First-principles data

Zr5GaSn3(10-11) surface (P6_3/mcm, #193), terminated by half a layer of Zr2Ga, with Sn beneath by DFT (r2SCAN) -> work function 3.8 eV
YMg2Pd (Cmcm), (100) surface, ending in YMg2Pd over YMg2Pd by DFT (r2SCAN) -> work function 3.4 eV
Nb2RhAl3(10-11) surface (P6_3/mmc, #194), Nb-terminated, with NbAl beneath by DFT (r2SCAN) -> work function 4.0 eV
CrFeCoGe(101) surface (Imm2, #44), terminated by half a layer of Fe, with Ge beneath by DFT (r2SCAN) -> work function 3.9 eV
Sc3MgO (Pm-3m), (100) surface, ending in ScMg over Sc2O by DFT (r2SCAN) -> work function 3.2 eV
TbPd2Si2(101) surface (I4/mmm, #139), terminated by half a layer of Tb, with Pd beneath by DFT (r2SCAN) -> work function 3.4 eV
YCu2Si2(001) surface (I4/mmm, #139), Y-terminated, with Si beneath by DFT (r2SCAN) -> work function 2.3 eV
Y2CoRu3(01-12) surface (R-3m, #166), terminated by half a layer of CoRu, with Y beneath by DFT (r2SCAN) -> work function 3.4 eV
RuZn3(001) surface (I4/mmm, #139), Zn-terminated, with Ru beneath by DFT (r2SCAN) -> work function 4.5 eV
TaRu3(10-11) surface (P-6m2, #187), Ru-terminated, with Ru and Ru beneath by DFT (r2SCAN) -> work function 4.9 eV
Sc3In (Pm-3m), (110) surface, ending in half a plane of ScIn over 2 Sc by DFT (r2SCAN) -> work function 3.7 eV
Ca2MgPt2 (Immm), (011) surface, ending in half a plane of Mg over Pt by DFT (r2SCAN) -> work function 3.3 eV
Ho2Al3Si2(11-2) surface (C2/m, #12), Si-terminated, with Ho2Al3 beneath by DFT (r2SCAN) -> work function 3.9 eV
Ba3Zn4Si2(20-1) surface (C2/m, #12), terminated by half a layer of Zn, with Zn beneath by DFT (r2SCAN) -> work function 3.2 eV
Sc2ZrO(110) surface (Cmmm, #65), Zr-terminated, with Sc beneath by DFT (r2SCAN) -> work function 3.3 eV
NbNiAs(210) surface (Pnma, #62), As-terminated, with Nb beneath by DFT (r2SCAN) -> work function 4.4 eV
AuCu3-type ScGa3(110) surface, ScGa-terminated, with 2 Ga beneath by DFT (r2SCAN) -> work function 3.6 eV
Ba5Ga2Al3Sn (P-6m2), (0001) surface, ending in half a plane of Ba over BaSn by DFT (r2SCAN) -> work function 2.1 eV
Mg15Si(10-11) surface (P-6m2, #187), Mg3Si-terminated, with 4 Mg beneath by DFT (r2SCAN) -> work function 3.7 eV
UPtGe(101) surface (Imm2, #44), terminated by half a layer of Pt, with 2 Ge beneath by DFT (r2SCAN) -> work function 4.6 eV
IrVO5(001) surface (C2/c, #15), terminated by half a layer of O, with O and VO beneath by DFT (r2SCAN) -> work function 8.2 eV
L12 Pt3Zn (Pm-3m), (110) surface, ending in 2 Pt over PtZn by DFT (r2SCAN) -> work function 4.9 eV
ZrNiAl-type HfRuP(11-21) surface, RuP-terminated, with Hf beneath by DFT (r2SCAN) -> work function 4.2 eV
TiFe6Al6(011) surface (Immm, #71), terminated by 2 Al, with Fe beneath by DFT (r2SCAN) -> work function 4.4 eV